DFT results

orthorhombic MoTi2Ge6 [No. 21] was studied in r²SCAN, where its unit-cell parameter a equals 4.891 Å, its unit-cell parameter b equals 8.488 Å, its unit-cell edge length c equals 6.709 Å, its theoretical density equals 7.482 g cm⁻³, its average distance from each atom to its closest neighbor equals 2.635 Å and its separation of the closest pair of atoms equals 2.629 Å.